Calculated properties

## O₉P₃TlZn (Pbcm)
DFT (r2SCAN) results
electron effective mass: 1.00 m_e

## Ga4V2O9 (P-3c1)
r2SCAN+U results
electron effective mass: 2.90 m_e

## BaMgBiH (P3m1)
r2SCAN+rVV10 results
electron effective mass: 0.26 m_e

## O₈Pr₂Se₂Ta₃ (Pnnm)
DFT (r2SCAN) results
electron effective mass: 3.40 m_e

## LiO₆Pr₂Ru (P2₁/c)
DFT (r2SCAN) results
electron effective mass: 3.00 m_e

## H₅RhSr₂ (I4mm)
DFT (r2SCAN) results
electron effective mass: 0.74 m_e

## C₈H₅FeNO₂S (P2₁/m)
r2SCAN+rVV10 results
electron effective mass: 7.80 m_e

## Th2PuN5 (C2/c)
DFT (r2SCAN) results
electron effective mass: 3.70 m_e

## C₂₅H₃₄O₃ (P1)
r2SCAN+rVV10 results
electron effective mass: 27.00 m_e

## indium titanate (Cmcm)
DFT (r2SCAN) results
electron effective mass: 1.00 m_e

## Br₇CsIn₂Sn₂ (Imm2)
r2SCAN+rVV10 results
electron effective mass: 0.67 m_e

## F₅GeV (C2/c)
r2SCAN+U results
electron effective mass: 7.40 m_e

## marsturite (CaHMn₃NaO₁₅Si₅)
r2SCAN+U results
electron effective mass: 0.46 m_e

## double perovskite strontium yttrium ruthenate
DFT (r2SCAN) results
electron effective mass: 1.00 m_e

## H₁₀N₃O₂PS (P1̄)
r2SCAN+rVV10 results
electron effective mass: 0.47 m_e

## double perovskite Ca₂LuNbO₆
DFT (r2SCAN) results
electron effective mass: 1.20 m_e